Calculated properties

When the (C_Si–O_C) defect complex in 3C-SiC (F4̄3m) is calculated with HSE (remark: shallow levels aren't counted), the highest stable charge is 2 e and the lowest stable charge is 1 e.
We ran r²SCAN on the (010) facet of Hf₂As₂O₁₂S (Cc) (top layer a half-occupied layer of Hf, then O, 3 O, 2 O, 2 O, AsS, 3 O and O, from the bulk band edges) and found that its electron affinity is 2.79 eV.
When a self-trapped hole (STH) in K₂PbO₆H₆ (R3̄) is calculated with r²SCAN, the trapping energy is 0.84 eV, the level above valence band is 2.75 eV, the distortion energy is 1.91 eV and the hopping barrier is 0.38 eV.
When the (110) facet of chalcopyrite SnMgSb₂ (top layer SnMgSb2, then SnMgSb2, from the bulk band edges) is calculated with r2SCAN+rVV10, the electron affinity is 4.15 eV.
We ran r²SCAN on the (110) facet of In₅Th₃ (Cmcm) (top layer In, then In and 2 Th) and found that its tensile surface stress averaged over directions is 0.6 N/m.
When the (101̄0) facet of Be₃N₂ (P6₃/mmc) (top layer Be₂N, then Be₂N₂) is calculated with r²SCAN, the outer atoms move out from slab middle (N) is -0.04 Å.
We ran r2SCAN with HSE06 band edges on V_Al in α-Al₂ZnS₄ (remark: further charges may be stable) and found that its zero phonon line (hole capture at charge 0) is 1.72 eV, its relaxation energy (hole capture at charge 0) is 1.40 eV, its mean phonon energy (hole capture at charge 0) is 8 meV, its lower bound on the Huang Rhys factor (hole capture at charge 0) is 185.5 and its classical barrier to nonradiative capture (hole capture at charge 0) is 0.02 eV.
We ran r²SCAN on the (110) facet of N₂H₈NaInF₆ (Fm3̄m) (top layer 2 F, then 2 H) and found that its outer atoms move out from slab middle (F) is -0.19 Å.